Simulation summary

Within r²SCAN+rVV10, the reaction O-Zr(NEtMe)3* + H2O → O-Zr(NEtMe)2(OH)* + HNEtMe (co-reactant's ligand exchange; following O-H* + Zr(NEtMe)4 → O-Zr(NEtMe)3* + HNEtMe; the grafted Zr is bonded to one O and two OH of the surface) on hydroxylated α-Al2O3(0001), with 15.3 bridging OH per nm² (1.37 nm² cell) (remark: the saddle covers only part of the step; charges from the smooth valence density) is found to have a q_Bader(reacting Zr) at the TS of 2.52 e, a q_Bader(reacting N) at the TS of -1.28 e, a q_Bader(reacting O) at the TS of -1.29 e and a q_Bader(reacting H) at the TS of 0.55 e. Zr on Hf's site next to Zr on Hf's site in HfO2 [Pca21] (charge -1, spin 1/2, about C1 symmetry, nucleus: Hf with 7 O at 2.05 to 2.21 Å, 3.4 Å from the atom with the most spin) was studied in PBEsol on HSE06 geometries (remark: hardly checked against measurements for such a metal; the electron may be partly the host's own; the isotropic part lacks core polarization), where its isotropic hyperfine coupling constant of ¹⁷⁷Hf equals -3.60 MHz and its dipolar ¹⁷⁷Hf hyperfine coupling constant T (A∥ = a_iso + 2T) equals 1.26 MHz. Within r²SCAN+rVV10//rev-vdW-DF2, SiH2I2* dissociation to SiHI2* + H* on the (110) face of Si-terminated Mo3Si carrying 3.7 N(CH3)2 per nm² (lateral cell area: 1.35 nm²) (remark: not checked against measurements; the layer rearranges into a higher form than its reference, and a lower one may exist; the search may have missed a lower arrangement of the layer) is found to have a reaction energy with each species adsorbed separately of 0.01 eV. Within G0W0@ωB97X-D3(BJ)//ωB97X-D3(BJ), gaseous TaCl5(SMe2) (name: pentachloro(dimethyl sulfide)tantalum) (remark: not checked against measurements) is found to have an ionization energy of occupied level 13, counted from the highest, degenerate levels grouped of 16.4 eV, an ionization energy of occupied level 14, counted from the highest, degenerate levels grouped of 20.8 eV, an ionization energy of occupied level 15, counted from the highest, degenerate levels grouped of 23.7 eV, an ionization energy of occupied level 16, counted from the highest, degenerate levels grouped of 24.4 eV, an ionization energy of occupied level 17, counted from the highest, degenerate levels grouped of 25.0 eV and an ionization energy of occupied level 18, counted from the highest, degenerate levels grouped of 26.3 eV.